DFT results

- hexagonal UCoGa in #189, +2.4% biaxial strain parallel to (0001), zero out-of-plane strain: TM calculated VBM–CBM gap 0.00 eV [expt.: unstrained UCoGa (ZrNiAl type, P-62m): band gap = 0 eV (a metal, no gap)]
- rhombohedral GdKSe2 in #166: B3PW91 calculated VBM–CBM gap 2.96 eV
- orthorhombic CaYAu2Ga4 in #38: DFT (PBEsol) calculated VBM–CBM gap 0.00 eV
- orthorhombic C6H2Br2N2O in #19, pressurized to 4 GPa: HSE06+D3 calculated VBM–CBM gap 2.62 eV